Computed values

clean (0001) facet of Ru, reaction WCl5 → WCl3* + Cl* + Cl* (in which further bonds part too), 1.01 nm² surface unit cell
functional: rev-vdW-DF2//r²SCAN+rVV10
remark: not checked against measurements; other bonds change too
reaction energy to the adsorbed products, relative to the separated reactants: -5.42 eV

the reaction SiHCH2CHCH2* → CH2CHCH2* + SiH* on Ni/Si-terminated NiSi(111)
functional: RPBE//rev-vdW-DF2
remark: not checked against measurements; the surface itself rearranges
ΔEr (each adsorbed species calculated separately): -0.76 eV

CH2CHC(a) → CHCHC(a) + H(a) on the Ni(111) facet
functional: rev-vdW-DF2
remark: not checked against measurements
ΔEr (each adsorbed species calculated separately): -0.06 eV

SiClN(C(CH3)(NCH(CH3)2))(CH(CH3)2)* dissociation to SiCl* + iPr-MeAMD* over the nickel-terminated (100) facet of δ-Ni2Si (lattice constants b < a < c), iPr-amd: N,N'-diisopropylacetamidinate
functional: optB88-vdW//rev-vdW-DF2
remark: not checked against measurements
ΔEr (each adsorbed species calculated separately): 0.13 eV

reaction Al(N(CH3)2)(iPr-amd)* → Al(iPr-amd)* + N(CH3)2* on Al/Co-terminated CoAl(110), iPr-amd: N,N'-diisopropylacetamidinate
functional: rev-vdW-DF2
remark: this method puts whole depositions too far uphill
ΔEr (each adsorbed species calculated separately): 0.11 eV

dissociation of adsorbed CH3 into adsorbed CH2 and H on Mo/N-terminated β-Mo2N(001)
functional: r²SCAN+rVV10//rev-vdW-DF2
remark: not checked against measurements
ΔEr (each adsorbed species calculated separately): -0.15 eV

the reaction CH3N* → CH2N* + H* on Rh(111)
functional: RPBE//rev-vdW-DF2
remark: not checked against measurements
ΔEr (each adsorbed species calculated separately): 0.35 eV

MoF4(a) → MoF3(a) + F(a) on the Mo(321) facet
functional: RPBE//rev-vdW-DF2
remark: this method puts whole depositions too far uphill
ΔEr (each adsorbed species calculated separately): -0.84 eV

surface reaction SiHN(C(CH3)(NCH(CH3)2))(CH(CH3)2)(ads) → SiN(C(CH3)(NCH(CH3)2))(CH(CH3)2)(ads) + H(ads) on Cu(111)
functional: r²SCAN+rVV10//rev-vdW-DF2
remark: not checked against measurements
ΔEr (each adsorbed species calculated separately): -0.23 eV

Si(100) (2×1) reconstructed surface with every dimer atom capped by one H, reaction PCl3 → PCl2* + Cl* (opening one of the surface's Si-Si bonds), 1.18 nm² surface unit cell
functional: r²SCAN+rVV10
remark: not checked against measurements
adsorbed-product state energy with respect to the isolated reactants (with annealing of the surface): -0.92 eV

the reaction HF* → F* + H* on Si-terminated MnP-type RhSi(011) (axes b < a < c)
functional: r²SCAN+rVV10//rev-vdW-DF2
remark: not checked against measurements
ΔEr (each adsorbed species calculated separately): -1.77 eV

reaction SiBr* → Br* + Si* on Mo/Si-terminated tetragonal MoSi2(110)
functional: r²SCAN+rVV10//rev-vdW-DF2
remark: not checked against measurements
ΔEr (each adsorbed species calculated separately): -0.50 eV